At the EAM (force field) level, WNi3 (#139) shows a lowest optical phonon at the zone centre (negative if imaginary) of 124.6 cm⁻¹. At the DFT (r2SCAN) level, BeCd2Zn2Te5 (#160) (on the lattice of BeHg2Zn2Te5) shows a lowest optical phonon at the zone centre (negative if imaginary) of 23.42 cm⁻¹. According to MACE-MPA-0 (machine-learned potential), Rh4NiAu (P4/mmm) has a lowest optical phonon at the zone centre (negative if imaginary) of 67.63 cm⁻¹. According to PET-MAD-S 1.6 (machine-learned potential), Sc3Ru2In3 (#189) has a lowest optical phonon at the zone centre (negative if imaginary) of 71.58 cm⁻¹. At the rVV10 level, LuH2Cl (R-3m) shows a lowest optical phonon at the zone centre (negative if imaginary) of 51.24 cm⁻¹. At the DFT (PBEsol) level, BeZnSeTe (Pmm2) (+2.4% uniaxial strain along [001]) shows a lowest optical phonon at the zone centre (negative if imaginary) of 78.09 cm⁻¹, a mean lattice thermal conductivity at 300 K of 18.62 W/(m K) and a mean lattice thermal conductivity at 300 K with a single isotope of each element of 20.19 W/(m K). According to DFT (r2SCAN), Sr2IrCd (#8) (+2.25% biaxial strain in the (001) plane) has a lowest optical phonon at the zone centre (negative if imaginary) of 75.41 cm⁻¹. At the hybrid DFT (HSE06) level, Hf4N3O (#65) shows a lowest optical phonon at the zone centre (negative if imaginary) of 116.5 cm⁻¹. At the r2SCAN+D3(BJ) level, Hf2TiTe6 (#164) (-2% biaxial strain in the (0001) plane) shows a lowest optical phonon at the zone centre (negative if imaginary) of 18.63 cm⁻¹. According to PET-MAD-S 1.6 (machine-learned potential), Zn4Hg2Se4TeS (#8) has a lowest optical phonon at the zone centre (negative if imaginary) of 21.84 cm⁻¹. At the DFT (PBEsol) level, Mg2PN3 (#36) (-1% biaxial strain in the (100) plane) shows a lowest optical phonon at the zone centre (negative if imaginary) of 235.6 cm⁻¹, a mean electronic relative permittivity of 4.284 and a long-wavelength refractive index (mean over directions) of 2.070. According to GAM, L21 TiPd2In has a lowest optical phonon at the zone centre (negative if imaginary) of 120.0 cm⁻¹.